Simulation summary

Crystal, Case, Functional, Remark, Lattice constant along the armchair direction [angstrom], Lattice parameter in the zigzag direction [angstrom], Thickness between the outermost atomic planes [angstrom], Polar displacement of the metal atoms along the armchair direction [angstrom], in-plane electric polarisation (P_2D) [pC/m], Effective charge per metal atom averaged over the polar displacement [e]
single SnTe sheet adopting the SnS crystal structure, "at +4% biaxial strain, relaxed from a polar start", DFT (LDA), not checked against measurements, 4.613, 4.613, 3.00, 0.253, 219, 5.7